| crystal | space group | functional | magnetic moment [μB/atom] |
|---|---|---|---|
| orthorhombic Zr6C2O | Pnnm | r²SCAN | 0.00 |